## amorphous HfO2 with 6.7 OH per nm², carrying the product of O-H* + Mo(NMe2)4 → O-Mo(NMe2)3* + HNMe2, H2 adsorbed, 1.19 nm² cell
r²SCAN+rVV10 results
remark: not checked against measurements; one patch of a glass that a learned potential made; the precursor's own reaction is doubtful
molecular adsorption energy (negative if bound): -0.12 eV

## clean (110) surface of tungsten, triethylaluminium adsorbed on a full inhibitor layer of aniline (bound by aniline → C6H6N* + ½ H2; 2.7 per nm²), 1.48 nm² periodic slab model
rev-vdW-DF2//r²SCAN+rVV10 results
remark: not checked against measurements
molecular adsorption energy (negative if bound): -1.13 eV

## non-crystalline SiO2 with 4.1 surface OH groups per square nanometer, bis(ethylcyclopentadienyl)ruthenium adsorbed on a full inhibitor layer of phenylphosphonic acid (bound by PhPO3H2 + OH* → PC6H6O3* + H2O; 3.4 per nm²), less one molecule per cell,, 1.45 nm² periodic slab model
HSE06-D3(BJ)//r²SCAN+rVV10 results
remark: not checked against measurements; one patch of a glass that a learned potential made; the slab has a lower form
molecular adsorption energy (negative if bound): -0.93 eV

## clean TiN(100), trimethylgallium adsorbed on a full inhibitor layer of aniline (bound by aniline → C6H6N* + ½ H2; 4.5 per nm²), 1.78 nm² periodic slab model
r²SCAN+rVV10 results
remark: not checked against measurements
molecular adsorption energy (negative if bound): -0.50 eV